rev-vdW-DF2 run on Ta((CH3)3CN)(N(CH3)2)3(NH2) adsorbed on N-terminated ε-TaN(10-11) finished: maximum C–N bond distance in the adsorbate = 1.48 Å, d_C–H of the adsorbed species = 1.15 Å
detailed balance with unit sticking on rev-vdW-DF2 run on cyclo[C(CH2)CHCHCHCH] adsorbed on Pt(111) (remark: this method missed its lab check on binding energies) finished: log10 of the rate constant for desorption in s⁻¹ at 200 °C = -16.3, log10 of the rate constant for desorption in s⁻¹ at 300 °C = -10.2, log10 of the rate constant for desorption in s⁻¹ at 400 °C = -5.9
r²SCAN on HSE06 geometries run on monoclinic HfO2 in P21/c, Si on Hf's site, charge -1, spin 1/2, about C1 symmetry, nucleus: Si with 3 O at 1.67 to 1.70 Å, part of the defect and with the most spin finished: spin-up minus spin-down electron count in the atom's Voronoi cell = 0.612 electrons
optB88-vdW//r²SCAN+rVV10 run on amorphous SiO2 surface with an OH density of 4.1 nm⁻², tetrakis(ethylmethylamido)hafnium adsorbed on a full inhibitor layer of bis(dimethylamino)dimethylsilane (bound by SiMe2(NMe2)2 + H* → SiC4H12N* + C2H7N; 2.1 per nm²), 1.45 nm² supercell (remark: not checked against measurements; one patch of a glass that a learned potential made; the slab has a lower form) finished: energy change on adsorption of the intact molecule (negative if bound) = -1.13 eV